Q: What does r²SCAN give for tetragonal Co8Mn (space group I4/mmm, #139)?
A: The 11 component of the elastic stiffness tensor in Voigt notation is 340 GPa, the 12 component of the elastic stiffness tensor in Voigt notation is 81.0 GPa, the 13 component of the elastic stiffness tensor in Voigt notation is 169 GPa, the 33 component of the elastic stiffness tensor in Voigt notation is 236 GPa, the 44 component of the elastic stiffness tensor in Voigt notation is 139 GPa and the 66 component of the elastic stiffness tensor in Voigt notation is 37.5 GPa.

Task: estimate the r2SCAN+rVV10 result for AgF2 (space group Cmce).
Answer: 44 component of the elastic stiffness tensor in Voigt notation 24.1 GPa, 55 component of the elastic stiffness tensor in Voigt notation 47.4 GPa and 66 component of the elastic stiffness tensor in Voigt notation 8.1 GPa

Q: What does r²SCAN give for orthorhombic InZnPdMg (space group Pmmm, #47)?
A: The ⟨V_Bader⟩(Mg) is 5.8 Å3, the ⟨V_Bader⟩(Pd) is 23.4 Å3, the ⟨V_Bader⟩(Zn) is 18.4 Å3 and the ⟨V_Bader⟩(In) is 20.8 Å3.

Task: estimate the r²SCAN result for tetragonal RuZr2Si2 (space group P4/mbm, #127).
Answer: atomic volume 17 Å³/atom

Q: What does r2SCAN+U shifted to the HSE06 gap give for orthorhombic MnFeP2O8 (space group Pmc21, #26)?
A: The n (E ∥ a, λ = 589 nm) is 1.96, the refractive index for 589 nm light polarised parallel to the b-axis is 1.89 and the refractive index along the c axis at 589 nm is 1.98.

Q: What does r²SCAN give for rhombohedral Zn15Ag2Ba2 (space group R-3m, #166)?
A: The 11 component of the elastic stiffness tensor in Voigt notation is 113 GPa, the 12 component of the elastic stiffness tensor in Voigt notation is 48.5 GPa, the 13 component of the elastic stiffness tensor in Voigt notation is 41.1 GPa, the 33 component of the elastic stiffness tensor in Voigt notation is 91.1 GPa, the 44 component of the elastic stiffness tensor in Voigt notation is 27.9 GPa and the 14 component of the elastic stiffness tensor in Voigt notation is 0.3 GPa.

Q: What does r²SCAN give for tetragonal Sn4PtCo (space group P4/mmm, #123)?
A: The electronic density of states at the Fermi level N(E_F) is 0.27 per eV per atom.

Q: What does r2SCAN+rVV10 shifted to the HSE06 gap give for orthorhombic Cs5AsSe4Cl2 (space group Amm2, #38)?
A: The calculated E_onset − E_g is 0.47 eV, the energy at which direct absorption first reaches 10 per micrometre is 3.32 eV, the α at 589 nm (direct transitions only) is 0.00 per μm and the maximum theoretical PV efficiency for a 0.5-micrometer-thick absorber (direct absorption only) is 6.4 %.